First-principles data

When an O atom (bonded to 3 Al at 1.72 to 1.87 Å; 3.0 Å from the defect's centre; 2.9 Å into the amorphous Al2O3 from the interface at the Ga face (0001) of GaN) at interstitial H (charge -1; 4.2 Å into the amorphous Al2O3 from the interface at the Ga face (0001) of GaN) in a stack of Al<sub>2</sub>O<sub>3</sub>-covered GaN(0001) is calculated with HSE06 ΔSCF (remark: atoms' shifts narrowly missed their lab check; one small model of the interface; the glass has partly ordered), the change in the same atom's O 1s binding energy on introducing the defect is -0.51 eV.
When an O atom (in C10H14CuO4; bonded to C, and to Cu of the surface; one of 2 alike) of the adsorbed product of the step Cu(acac)2 → Cu(acac)* + acac* on adsorbate-free Cu(111) (coverage 1.14 per nm²) is calculated with r2SCAN ΔSCF on r2SCAN+rVV10 geometries (remark: not checked against measurements; the product may have lower forms), the E<sub>B</sub>(O 1s) + Φ(adsorbate-free surface) − E<sub>B</sub>(O 1s of O bonded to 2 H in gas-phase H<sub>2</sub>O) is -4.14 eV, the initial-state O 1s binding energy shift (vs. O bound to 2 H in gaseous H<sub>2</sub>O, work function of the adsorbate-free surface added) is 0.75 eV and the final-state (FS) term of the O 1s CLS (ref. O bound to 2 H in H<sub>2</sub>O gas, adsorbate-free surface WF added) is -4.89 eV.
We ran r2SCAN ΔSCF on HSE06 geometries on an O atom (bonded to 2 Si at 1.60 to 1.62 Å with an angle of 125°; 4.2 Å from the defect's centre; 2.8 Å into the amorphous SiO2 from the interface) at an O vacancy (charge 0; 2.9 Å into the amorphous SiO2 from the interface) in a stack of amorphous Al<sub>2</sub>O<sub>3</sub> film on amorphous SiO<sub>2</sub> (remark: atoms' shifts narrowly missed their lab check; one small model of the interface; includes this model's interface dipole) and found that its O 1s chemical shift from the average binding energy in the bulk-like region of the amorphous Al<sub>2</sub>O<sub>3</sub> in the absence of the defect is 0.58 eV.
When an O atom (bonded to Ru, and to Hf of the surface) of intact adsorbed RuO4 on hydroxylated monoclinic HfO2(-111), with 2.3 terminal OH, 2.3 bridging OH and 2.3 H2O per nm² (coverage 0.76 per nm²) is calculated with HSE06 ΔSCF on r2SCAN+rVV10 geometries (remark: not checked against measurements; a bond of the surface opens; less sure, as electrons probably drifted into a level that the hole pulls down), the ΔBE(O 1s) vs. O bonded to Ru in RuO<sub>4</sub>(g) is -4.02 eV.
When an O atom (in C3H6O2; bonded to H and C; donating an H bond to O) of reacted EtCOOH (turned into C4H9O2 (with CH3 from the slab, on Si)) on TMS-silylated amorphous SiO<sub>2</sub> with 2.1 O-SiMe3 and 2.1 OH per nm² (coverage 0.69 per nm²) is calculated with PBEsol ΔSCF on r2SCAN+rVV10 geometries (remark: not checked against measurements; one small patch, and a learned potential made the glass; the surface is metastable, as it has a lower form; other products may be lower), the core-level O 1s binding-energy shift (relative to O bonded to H and C in gaseous EtCOOH) is -2.69 eV.
When an O atom (bonded to 2 Ge at 1.72 to 1.73 Å with an angle of 158°; 3.6 Å from the defect's centre; 2.9 Å into the amorphous GeO2 from the interface) at a Ge dangling bond (backed by two Ge and one O) with added F (charge 0; 0.1 Å into the Ge from the interface) in a stack of GeO2 on Ge(001) is calculated with HSE06 ΔSCF (remark: atoms' shifts narrowly missed their lab check; one small model of the interface), the change in the same atom's O 1s binding energy on introducing the defect is -0.15 eV.
We ran HSE06 ΔSCF on an O atom (bonded to 2 Zr at 2.12 to 2.29 Å and 2 Hf at 2.16 to 2.18 Å; 2.5 Å from the defect's centre; 5.2 Å into the orthorhombic Hf0.5Zr0.5O2 from the interface) at an O vacancy (charge 0; 4.5 Å into the orthorhombic Hf0.5Zr0.5O2 from the interface) in a stack of orthorhombic Hf0.5Zr0.5O2(100) on amorphous SiO2 (remark: atoms' shifts narrowly missed their lab check; one small model of the interface; the alloy is an ordered stand-in) and found that its O 1s core-level shift from the average line within undefected orthorhombic-phase Hf<sub>0.5</sub>Zr<sub>0.5</sub>O<sub>2</sub> is 0.39 eV.
We ran r2SCAN ΔSCF on an O atom (neighbours Ga at 1.81 Å (which has 4 O), In at 2.10 Å (5 O), In at 2.16 Å (6 O)) in a-In–Ga–Zn–O with cation ratio In:Ga:Zn = 5:1:3 (defect-free, quenched sample 5) (remark: not checked against measurements; a learned potential made the glass) and found that its O 1s chemical shift in binding energy, referenced to the average of all O sites in the defect-free film is 0.18 eV.